formula  space group  case  theory  remark  result
oxygen interstitial (O_i) in a-In-Ga-Zn-O with In:Ga:Zn = 2:1:3  -  charge -1, with O bonded to Zn at 1.93 Å, Ga at 1.99 Å, Zn at 2.04 Å, Zn at 2.48 Å  r2SCAN  a learned potential made the glass; a lower form of another sort isn't counted  Bader charge of that O -1.07 e
3C-SiC  -  substitutional beryllium on the carbon site (Be_C), charge +4, Be relaxed off the site, like an interstitial beside a vacancy  HSE06  from a small supercell, whose images affect the defect strongly  distance from Be to C (the 3 nearest C among the neighbors of Be and of its starting site) 1.82 Å; stretching force constant between Be and C (the 3 nearest C among the neighbors of Be and of its starting site) 5.0 eV/Å²; distance from Be to Si (the 3 nearest Si among the neighbors of Be and of its starting site) 2.29 Å; stretching force constant between Be and Si (the 3 nearest Si among the neighbors of Be and of its starting site) 5.1 eV/Å²; distance from Be to Si (the 4th to 6th nearest Si among the neighbors of Be and of its starting site) 2.33 Å; stretching force constant between Be and Si (the 4th to 6th nearest Si among the neighbors of Be and of its starting site) 3.7 eV/Å²
IrSi  Pnma  free-standing 0.42 nm diameter [001] nanowire, 6 atoms per repeat, as Ir3Si3  PBEsol on rescaled r2SCAN geometries  not checked against measurements; partly reconstructed from the ideal cut  excess energy over the bulk crystal (0 K) 2.047 eV/atom; excess energy per nominal surface area (0 K) 2.42 J/m²
gaseous Cu(NMe2)2  -  name: bis(dimethylamido)copper  ωB97X-D3(BJ)  -  Hirshfeld charge on the Cu atom 0.41 e; Hirshfeld charge on each dimethylamido ligand -0.21 e; Hirshfeld spin population on the Cu atom 0.30; Hirshfeld spin population on each dimethylamido ligand 0.35
Cr + Mo system (two neutral atoms in free space)  -  lowest electronic state found, relative to the separate atoms  scalar-relativistic ωB97M-V  not checked against measurements  interaction energy (0.6 Å apart) 939.8 eV; interaction energy (0.7 Å apart) 524.7 eV; interaction energy (0.8 Å apart) 289.6 eV; interaction energy (0.9 Å apart) 163.6 eV; interaction energy (1 Å apart) 93.86 eV; interaction energy (1.1 Å apart) 53.65 eV
amorphous indium gallium zinc oxide with an atomic ratio of In:Ga:Zn = 2:2:1  -  O atom (bonded to 3 In at 2.00 to 2.10 Å), defect-free, quenched sample 1  HSE06 on r2SCAN geometries  such values missed their lab check; a learned potential made the glass  quadrupole coupling C_Q of ¹⁷O 4.72 MHz
o-Hf0.5Zr0.5O2 (Pca2₁, polar) with 4.69% of O sites vacant and uncompensated  -  stress-free, one quasi-random Hf16Zr16O61 cell  r2SCAN+rVV10  -  volume per cation site 33.28 Å³; mean polar displacement of the anions from their fluorite sites 0.314 Å
gaseous NbO(OMe)  -  name: methoxooxoniobium  CCSD(T)//ωB97X-D3(BJ)  not checked against measurements; a ground state's spin is unsure  adiabatic electron affinity 1.08 eV; anion vertical detachment energy 1.28 eV
splitting of Si(OSiH3)3–CH3 (a cluster mimicking low-k organosilica) at the Si–C bond by NH2O⁻ under aqueous conditions  -  3 further explicit waters, etchant at 1 mol/L, associative path  ωB97M-V/C-PCM//B3LYP-D4  this method missed its lab check; B3LYP-D4 and ωB97M-V disagree, so the saddle may be misplaced  Gibbs energy barrier at 25 °C (largest rise from the reactants or any minimum reached first) 122.1 kJ/mol; log10 of the Eyring rate per bond in s⁻¹ (25 °C, 1 mol/L of etchant) -8.6
O vacancy with added NH near the a-HfO2/a-In2O3 interface  -  6.5 Å into the amorphous In2O3 from interface 1  HISS  one site in one model; shallow levels aren't counted; the passivant doesn't stay bonded at the defect  stable charge with the Fermi level at the VBM of amorphous In2O3 2 e; stable charge with the Fermi level at the CBM of amorphous In2O3 0.00 e
gaseous ZrH⁺  -  triplet, cation of: zirconium monohydride  ωB97X-D3(BJ)  -  zero-point energy 0.108 eV; harmonic wavenumber 1750 cm-1
bare TiN(100)  -  reaction C5H7O2* + H2 → Hacac + H* at a full inhibitor layer of acetylacetone (enol) (bound by Hacac → C5H7O2* + ½ H2; 3.4 per nm²), 1.78 nm² cell  RPBE//r2SCAN+rVV10  r2SCAN+rVV10 missed its lab check on layers' densities and losses  activation barrier (from the adsorbed state) 1.43 eV; transition-state energy (relative to the separated reactants) 1.65 eV; reaction energy (from the separated reactants to the adsorbed products) 1.68 eV; reaction energy (from the separated reactants to the separated products) -0.13 eV; desorption energy of the gaseous product -1.80 eV